Calculated properties

[r2SCAN+D3(BJ)] NbW2MoS8 (space group Pmm2): longest distance from S to its first shell of neighbours = 2.449 Å
[r2SCAN+D3(BJ)] Cu2S3Se3V2 (space group Pm), under uniaxial strain of -1.5% in the [001] direction: longest distance from S to its first shell of neighbours = 2.393 Å, mean transverse strain = 0.503 %
[DFT-r2SCAN] GaInSSe (space group Pmn2_1), (001)-plane biaxial strain: +2%: longest distance from S to its first shell of neighbours = 2.539 Å, strain normal to the (001) plane = -0.605 %
[r2SCAN+D3(BJ)] C5H4Br2OS2 (space group C2/c), at 3 GPa: longest distance from S to its first shell of neighbours = 1.762 Å, change in volume = -13.76 %
[DFT-HSE06] HgMg2SSe3Zn (space group Pm), pressure: 4 GPa: longest distance from S to its first shell of neighbours = 2.528 Å, change in volume = -6.151 %
[rVV10] C34H22S4 (space group C2/m), at 1 GPa: longest distance from S to its first shell of neighbours = 1.763 Å, change in volume = -6.738 %
[r2SCAN+D3(BJ)] W2VSnS8 (space group Imm2), -1.5% biaxial strain in the (010) plane: longest distance from S to its first shell of neighbours = 2.518 Å, strain normal to the (010) plane = 0.807 %
[HSE06+D3] NbS3-I (space group P-1), +1.6% biaxial strain in the (001) plane: longest distance from S to its first shell of neighbours = 2.679 Å, strain normal to the (001) plane = -0.976 %
[HSE06+D3] C22H12S4 (space group P-1), pressure: 2 GPa: longest distance from S to its first shell of neighbours = 1.737 Å, change in volume = -11.26 %
[r2SCAN+D3(BJ)] S3Se5W4 (space group Cm), under uniaxial strain of -0.75% in the [010] direction: longest distance from S to its first shell of neighbours = 2.407 Å, mean transverse strain = 0.140 %
[DFT-r2SCAN] CsGeS5Ta (space group P-1), pressure: 1 GPa: longest distance from S to its first shell of neighbours = 2.575 Å, change in volume = -6.025 %
[DFT-r2SCAN] Pb4SSe2Te (space group F222), (110)-plane biaxial strain: +1.5%: longest distance from S to its first shell of neighbours = 3.129 Å, strain normal to the (110) plane = -1.092 %
[r2SCAN+D3(BJ)] C4N5S3 (space group P-1), pressure: 6 GPa: longest distance from S to its first shell of neighbours = 1.713 Å, change in volume = -17.00 %
[r2SCAN+D3(BJ)] MoNb2S8Ta (space group Pmm2), pressure: 0.5 GPa: longest distance from S to its first shell of neighbours = 2.474 Å, change in volume = -1.074 %
[HSE06+D3] orthorhombic S2Si, under uniaxial strain of -1% in the [001] direction: longest distance from S to its first shell of neighbours = 2.122 Å, mean transverse strain = 0.034 %
[r2SCAN+rVV10] Pb3CdSSe3 (space group Imm2), +2% uniaxial strain along [100]: longest distance from S to its first shell of neighbours = 2.934 Å, mean transverse strain = -0.503 %